DFT results

Within ωB97M-V/SMD//B3LYP-D4, the first intermediate in the aqueous oxidation of the Si-Si bond of Si(OH)3-SiH2OH (a cluster model of silicon) by H2O2 (3 further explicit waters, etchant at 1 mol/L, multistep oxidation; at this point: adduct) is found to have a Si-Si WBO (bond to leaving group) of 0.81, an intrinsic atomic orbital (IAO) charge on the Si center of 1.50 e and an IAO atomic charge on the departing Si atom of 0.72 e.
Within ωB97M-V/SMD//B3LYP-D4, the intermediate in the aqueous cleavage of the Si-Si bond of SiH(OSiH3)2-SiH3 (a cluster model of silicon's native oxide) by HF2⁻ with NH4⁺ (3 further explicit waters, etchant at 1 mol/L, its parts already together, associative path; at this point: adduct) is found to have a Si-Si WBO (bond to leaving group) of 0.92, an intrinsic atomic orbital (IAO) charge on the Si center of 1.24 e, an IAO atomic charge on the departing Si atom of 0.30 e and a Wiberg index of the Si–F bond just formed of 0.42.